Simulation summary

Li6NBr3 (P21/c) by HSE => calculated direct gap Eg^dir 3.48 eV
AlSiP (#156) by HSE => calculated direct gap Eg^dir 2.66 eV, density 2.32 g/cm³, ΔE vs. competing phases 56 meV per atom